{"compound": "Au_ads on free-standing monolayer puckered SnSe", "method": "r2SCAN+rVV10", "remark": "the same atoms are lower as another defect; an unsure charge correction; such values missed their lab check", "transition level above valence band (-1/-2) [eV]": 1.85, "transition level below conduction band (-1/-2) [eV]": -0.47, "transition level relative to the vacuum level (-1/-2) [eV]": -2.80}
{"compound": "monoclinic hafnium oxide", "system": "As_Hf", "method": "G0W0@r2SCAN + r2SCAN relaxation energies", "remark": "the host's gap may be too narrow; not converged with the cell's size; not checked against measurements", "transition level above valence band (+1/-1) [eV]": 2.31}
{"compound": "ordered In0.125Al0.875N", "space_group": "Cm, No. 8", "system": "Na_i, an ordered alloy", "method": "DD-RSH-CAM + a hydrogenic model with r2SCAN's band mass", "remark": "a lower state may be missing; this method missed its lab check", "transition level above valence band (+1/0) [eV]": 5.17, "transition level below conduction band (+1/0) [eV]": 0.05}
{"compound": "carbon", "space_group": "Fd-3m, No. 227", "system": "Hf_C", "method": "DD-RSH-CAM", "remark": "spin-orbit coupling matters here, and is left out; less sure for a partly filled d or f shell", "transition level above valence band (+1/0) [eV]": 0.70, "transition level below conduction band (+1/0) [eV]": 4.86}